CO(ads) → C(ads) + O(ads) over Si-terminated CoSi₂ (111) / r²SCAN+rVV10//rev-vdW-DF2 (remark: not checked against measurements; the surface itself rearranges) / ΔrE for separately adsorbed species: 1.55 eV
[AlMe2Cl]2 adsorbed on bare Cu(111), coverage 0.67 per nm², intact / r²SCAN+rVV10 (remark: this method missed its lab check; at best metastable, as a reacted form is lower in r2SCAN+rVV10) / adsorption energy, negative when adsorption is favourable: -0.71 eV
gas-phase reaction Sn(MeCp)2 → Sn(MeCp) + MeCp / CCSD(T)//PBE0-D3(BJ) (remark: not checked against measurements) / reaction enthalpy for bond cleavage at 298 K: 270.7 kJ mol⁻¹
monoclinic HfO2 in P21/c, Cr on Hf's site, charge -2, spin 2, about C1 symmetry, nucleus: Cr with 4 O at 1.98 to 2.13 Å, part of the defect and with the most spin / DD-PBE0 on HSE06 geometries / spin-up minus spin-down electron count in the atom's Voronoi cell: 3.703 electrons
non-crystalline In-Ga oxide of metal composition In:Ga = 1:2, O atom (bonded to 1 In and 3 Ga; 3.77 Å from the defect) at interstitial H (charge +1; as a hydroxyl; nearest metals Ga at 2.4 Å, Ga at 2.5 Å, In at 2.6 Å, In at 2.9 Å and In at 3.1 Å) / LAK on r²SCAN geometries (remark: such values missed their lab check; a learned potential made the glass) / ¹⁷O C_Q: -2.02 MHz
amorphous InGaZnO4 with 6.9 OH per nm², surface O atom (bonded to Ga and 2 Zn; 2.8 Å below the adsorbate-free surface's top heavy atom) beside intact adsorbed pyridine, coverage 0.86 per nm² / r²SCAN+rVV10 (remark: one small patch, and a learned potential made the glass; the surface is metastable, as it has a lower form; a bond of the surface opens) / d(O–Ga): 1.79 Å / shortest O–Zn bond: 1.90 Å / longest O-Zn bond distance: 1.92 Å
Si(111), with one H on each top Si atom, reaction Si-H* + HfCl4 → Si-HfCl3* + HCl (ligand exchange on a hydrogen-ended surface), surface cell area 1.15 nm² / transition-state theory on ωB97M-V//r²SCAN+rVV10 (remark: not checked against measurements) / base-10 logarithm of the rate constant (s⁻¹) at 300 °C, with the adsorbed state as the initial state: -6.4 / base-10 logarithm of the rate constant (s⁻¹) at 400 °C, with the adsorbed state as the initial state: -3.5
face-centered cubic rhodium metal, C hopping between interstitial positions, path: the lowest for long-range travel / PBEsol (remark: this method missed its lab check) / lowest eigenvalue of the saddle-point elastic dipole tensor relative to the orientation-averaged ground state (positive for lattice expansion): -6.3 eV / intermediate principal value of the saddle-point elastic dipole tensor relative to the orientation-averaged ground state (positive = expansive): 10.8 eV / maximum eigenvalue of the elastic dipole difference P_saddle − ⟨Pgs⟩, with ⟨ ⟩ the average over orientations (positive = expansive): 10.8 eV
amorphous SiO₂ with a methylated surface, used as a model of SiOCH, having 2.8 Si-CH₃ and 1.4 OH per square nanometer, reaction [CO2]H* + RuO4 → [CO2]ORuO2(OH)* at a full inhibitor layer of HCOOH (bound by HCOOH + OH* → CHO2* + H2O; 1.4 per nm²), 1.45 nm² surface unit cell / r²SCAN+rVV10 (remark: not checked against measurements; one patch of a glass that a learned potential made; the slab may have a lower form) / apparent activation energy relative to the separated reactants: 0.34 eV / activation energy from the adsorbed state: 0.90 eV / adsorbed-product state energy with respect to the isolated reactants: -1.98 eV
Au_5 cluster on the clean GaAs(110) surface, lowest-energy geometry found, no chemical reaction with the support / PBEsol (remark: the same calculation in r2SCAN+rVV10 missed its lab check; may include a change of the surface itself; a larger cell may hold a lower, longer shape; the flat form isn't level) / Eb/n relative to isolated adatoms (positive = attractive): 0.54 eV / detachment energy of one atom to an isolated adatom: 0.45 eV / energy per metal atom referenced to the bulk phase of the metal: 0.69 eV / energy released per atom on forming the adsorbed cluster from free gas-phase atoms (positive if exothermic): 3.04 eV / E_frag (3 + 2 atoms, fragments adsorbed): -0.25 eV
bare Mo(110) slab, reaction SiH3(NiPr2) → C6H16NSi* + H* (by C-H scission; SiH3(NiPr2) = (diisopropylamino)silane), 1.12 nm² surface unit cell / optB88-vdW//r²SCAN+rVV10 (remark: r2SCAN+rVV10 missed its lab check on barriers) / activation energy from the adsorbed state: 0.77 eV / apparent activation energy relative to the separated reactants: -2.02 eV
a-InGaZnO (In:Ga:Zn = 5:1:6), O atom (bonded to 1 In and 2 Zn; to 1 In and 3 Zn without the defect; 2.78 Å from the defect) at interstitial H (charge -1; as H on metal; nearest metals Zn at 1.7 Å, Zn at 1.8 Å, In at 2.6 Å, In at 2.9 Å and Ga at 3.0 Å) / r2SCAN (remark: not checked against measurements; a learned potential made the glass; usually not the lowest form at this charge; without the cell's charged background, about 0.2 eV higher per unit of positive charge; with the core hole its sign may differ) / ΔEB(O 1s, initial state) with respect to the pristine-film O average: -0.30 eV / initial-state ΔBE(O 1s) vs. the same atom without the defect: -0.28 eV
a-InGaZnO (In:Ga:Zn = 2:1:1), O atom (bonded to 4 In; 3.93 Å from the defect) at interstitial H (charge +1; as a hydroxyl; nearest metals In at 2.4 Å, In at 2.5 Å, Ga at 2.6 Å, In at 2.8 Å and In at 3.0 Å) / HSE06 on r²SCAN geometries (remark: such values missed their lab check; a learned potential made the glass; the sign means little, as η is near 1) / ¹⁷O C_Q: 2.06 MHz
reaction Ta(NH)* → Ta* + NH* on N-terminated ε-TaN(10-11) / harmonic transition-state theory on r²SCAN+rVV10//rev-vdW-DF2 (remark: the same calculation in rev-vdW-DF2 missed its lab check on barriers; the saddle has no imaginary mode on a rigid slab; the barrier may be far too high, as the path may not begin at the reactant's lowest pose) / log10 of the rate constant of the forward reaction in s⁻¹ at 200 °C: 0.3 / log10 of the rate constant of the forward reaction in s⁻¹ at 300 °C: 2.5 / log10 of the rate constant of the forward reaction in s⁻¹ at 400 °C: 4.0 / common logarithm of the rate constant of the back reaction in s⁻¹ per site, at 300 °C and unit coverages: 7.5
tantalum disilicide in No. 180, Zn solute, chemical-potential range limited by precipitation of the pure elements or by vacancies forming spontaneously, without other compounds as competing phases / PBEsol on r²SCAN geometries (remark: not checked against measurements) / equilibrium interstitial diffusion activation energy Q in the Ta-rich limit, measured from its lowest-energy site: 4.80 eV / equilibrium interstitial diffusion activation energy Q in the Si-rich limit, measured from its lowest-energy site: 3.92 eV
Ru(0001) (clean surface), surface Ru atom (bonded to H and 9 Ru, and to B of the adsorbate; level with the adsorbate-free surface's top heavy atom; one of 3 alike) beside the adsorbed product of the step BH3 → BH2* + H*, surface concentration Γ = 0.99 nm⁻² / PBEsol ΔSCF on r²SCAN+rVV10 geometries (remark: its lab check passed, but had no case like this; the product may have lower forms) / Ru 3d5/2 core-level binding energy (CLBE, Fermi-level reference, aligned to one measured peak): 279.80 eV / Ru 3d5/2 binding energy shift relative to the substrate peak: -0.19 eV
amorphous In-Ga-Zn oxide (In:Ga:Zn = 2:1:2), In atom (bonded to 5 O; 3.20 Å from the defect) at interstitial H (charge -1; as H on metal; nearest metals Zn at 1.7 Å, Zn at 1.7 Å, In at 2.7 Å, In at 3.2 Å and Zn at 3.4 Å) / r2SCAN (remark: not checked against measurements; a learned potential made the glass; usually not the lowest form at this charge; without the cell's charged background, about 0.2 eV higher per unit of positive charge; with the core hole its sign may differ) / ΔEB(In 1s, initial state) with respect to the pristine-film In average: -0.25 eV / initial-state ΔBE(In 1s) vs. the same atom without the defect: -0.04 eV
Zr5GeSb3 in P63/mcm, r2SCAN structure / r²SCAN+SOC + Boltzmann transport with a constant mean free path (remark: the same calculation in r2SCAN missed its lab check) / ordinary Hall effect (OHE) coefficient in a weak a-axis magnetic field at 295 K (negative for electrons): -17.9 ×10⁻¹⁰ m³/C / ordinary Hall coefficient R0 in the low-field limit (T = 295 K, H ∥ c, negative for electrons): -2.23 ×10⁻¹⁰ m³/C / ordinary Hall coefficient R0 in the weak-field limit at 295 K, averaged over directions (negative for electron-like carriers): -12.7 ×10⁻¹⁰ m³/C
gaseous SiMe2(OSiMe3)2, name: octamethyltrisiloxane / binary-encounter-Bethe (BEB) theory on Hartree-Fock orbitals with an ωB97M-V threshold (remark: not checked against measurements) / total electron-impact ionization cross section at 70 eV: 33.6 Å² / total electron-impact ionization cross section at 100 eV: 32.9 Å² / total electron-impact ionization cross section at 200 eV: 26.1 Å² / total electron-impact ionization cross section at 500 eV: 15.3 Å² / total electron-impact ionization cross section at 1000 eV: 9.26 Å²
gaseous InFI2⁺, doublet, cation of: fluorodiiodoindium / ωB97X-D3(BJ) / Hirshfeld charge q(In): 0.81 e / Hirshfeld charge q(F): -0.27 e / Hirshfeld atomic charge of each I: 0.23 e / Hirshfeld spin on In: 0.01 / Hirshfeld spin on F: 0.00 / Hirshfeld spin population on each I atom: 0.49
a free-standing (001) film of 8 cation layers cut from polar orthorhombic (Pca21) Hf0.5Zr0.5O2, polar axis c, Hf and Zr in alternate planes, with 2 H2O taken up on each face per 26 Å² cell, faces named by its polarization as cut / r²SCAN+rVV10 (remark: not checked against measurements) / bulk energy difference ΔE, parent phase minus monoclinic (P21/c) phase: 39.3 meV per cation
amorphous In-Ga-Zn oxide (In:Ga:Zn = 1:3:2), H atom (neighbours Ga at 1.58 Å (which has 3 O); nearest O at 2.44 and 2.53 Å) at an O vacancy holding two H (charge 0; as two H on metals; the missing O was bonded to 2 Ga and 1 Zn; nearest metals Ga at 1.7 Å, Zn at 2.0 Å, Ga at 2.0 Å, Ga at 3.1 Å and In at 3.4 Å) / HSE06 on r²SCAN geometries (remark: such values missed their lab check, which had only other elements; a learned potential made the glass) / ²H QCC (C_Q): 0.072 MHz / ηQ: 0.19
Re adatom on free-standing monovacancy graphene (one C atom missing) / r²SCAN+rVV10 (remark: this method missed its lab check; a second code binds it more weakly) / E_bind at the most favourable binding site, free-atom reference, positive when bound: 8.13 eV / relative energy of the permeation transition state (reference: isolated atom): -4.46 eV
gas-phase abstraction from WBr₅ by SiH₃ to form WBr₄ and SiH₃Br / CCSD(T)//ωB97X-D3(BJ) (remark: the same calculation in ωB97M-V missed its lab check on transition metals' reaction enthalpies; strong spin-orbit coupling is left out) / reaction enthalpy ΔHr (298 K): -197.7 kJ mol⁻¹
gas-phase reaction Sr(OMe)2 → Sr(OMe) + OMe / a collision-limit estimate on PBE0-D3(BJ) (remark: not checked against measurements) / upper-limit estimate of log10(k∞ / s⁻¹) at T = 200 °C: -22.4 / upper-limit estimate of log10(k∞ / s⁻¹) at T = 300 °C: -15.6 / upper-limit estimate of log10(k∞ / s⁻¹) at T = 400 °C: -10.7
a-InGaZnO (In:Ga:Zn = 1:1:4), pristine / r²SCAN with semicore states (remark: such values missed their lab check; a learned potential made the glass) / mean size of the quadrupole coupling C_Q of ⁶⁷Zn (highest of 4 quenched samples): 22.3 MHz / scatter (1σ) of the mean size of the quadrupole coupling C_Q of ⁶⁷Zn (over 4 quenched samples): 1.6 MHz / mean size of the quadrupole coupling C_Q of ⁷¹Ga (mean over 4 quenched samples): 16.5 MHz / mean size of the quadrupole coupling C_Q of ⁷¹Ga (lowest of 4 quenched samples): 15.2 MHz / mean size of the quadrupole coupling C_Q of ⁷¹Ga (highest of 4 quenched samples): 17.2 MHz / scatter (1σ) of the mean size of the quadrupole coupling C_Q of ⁷¹Ga (over 4 quenched samples): 0.9 MHz
bare W(110) slab, reaction HfCp2Me2 → Hf(C5H5)2Me* + Me* (HfCp2Me2 = bis(cyclopentadienyl)dimethylhafnium), 1.13 nm² supercell, gas pressure 10 Pa / transition-state theory on r²SCAN+rVV10 (remark: this method missed its lab check on sticking probabilities; the adsorbed molecule has a nearly broken bond) / Arrhenius Ea of the reaction from the adsorbed state at 250 °C: 1.98 eV / log₁₀ of the Arrhenius prefactor for the surface reaction starting from the adsorbed state, in s⁻¹, at 250 °C: 13.4 / log10(k/s⁻¹) from the adsorbed state at 250 °C: -5.6 / log10 of forward reaction events per site per second at 250 °C, disregarding the reverse reaction: -5.6
NiSi growth by thermal ALD (Ni(C5H5)(NO) → SiH₃CH₃) on NiSi(111) with Ni/Si termination, doses: 10 Pa for 2 s then 100 Pa for 10 s, with 5 s purges / a mean-field microkinetic model on rev-vdW-DF2 (worse than guessing on published processes) (remark: this model missed its lab check; the model has no sink for the precursor's carbon, so any that stays limits growth; saturation is unsure, as dense layers rebuild the surface; no growth of NiSi, with solid C favoured; that may be false, as this functional puts deposition too far uphill; not yet steady) / net Ni loading per cycle at T = 300 °C: 0.011 atoms/nm² / net Si loading per cycle at T = 300 °C: 0.021 atoms/nm²
Ge in Fd-3m, in tension along [100], other stresses relaxed / r2SCAN / volume change at 15% tensile strain: 9.2 % / volume change at 17.5% tensile strain: 10.9 % / volume change at 20% tensile strain: 12.6 % / volume change at 22.5% tensile strain: 14.1 % / volume change at 25% tensile strain: 15.5 % / volume change at 27.5% tensile strain: 16.5 %
cleavage of the Si–Ge bond by aqueous HF₂⁻ in the SiHF₂-GeH₃ cluster model of SiGe, 3 additional explicit water molecules, 1 M etchant, associative mechanism / ωB97M-V/C-PCM//B3LYP-D4 (remark: this method missed its lab check) / G_rel of the reactant complex (RC) at 25 °C, with the infinitely separated reactants set to zero: 29.9 kJ mol⁻¹ / ΔG of the first intermediate (adduct) vs. separated reactants at 25 °C: -2.8 kJ mol⁻¹ / ΔG(separated reactants → TS2) for Si–F bond formation with transfer of H at 25 °C: 26.0 kJ mol⁻¹ / Gibbs free energy of the second intermediate (adduct) relative to the separated reactants at 25 °C: 26.4 kJ mol⁻¹ / free energy of the third transition state (Si-Ge bond breaking) with respect to the isolated reactants at 25 °C: 39.7 kJ mol⁻¹ / relative free energy ΔG of the bond-cleaved intermediate Int3 bearing a new group on the centre at 25 °C (separated reactants taken as zero): -6.5 kJ mol⁻¹
BTO(1 0 0) in No. 99, tetragonal perovskite structure, 15.9 Å slab, relaxed in the 1×1 cell, cut between atomic planes 1.99 Å apart, with Ti and O outermost on one side and Ba and O on the other, on the side cut with Ti and O outermost, for the Ti atom 0.16 Å below the outermost atom / r2SCAN (remark: in r2SCAN the structure is unstable, or nearly so, even before it's strained; may depend on the slab's thickness) / outward relaxation relative to the bulk-terminated position: -0.12 Å / in-plane displacement from the bulk position: 0.06 Å / q_Bader: 2.23 e / d_min(Ti-O): 1.776 Å
tin–lutetium neutral-atom pair in isolation, head-on approach along the lowest potential curve found, at the stated c.m. energy / scalar-relativistic MP2 (remark: not checked against measurements) / closest-approach distance at 1 eV: 2.152 Å / closest-approach distance at 3 eV: 2.012 Å / closest-approach distance at 10 eV: 1.778 Å / closest-approach distance at 30 eV: 1.524 Å / closest-approach distance at 100 eV: 1.232 Å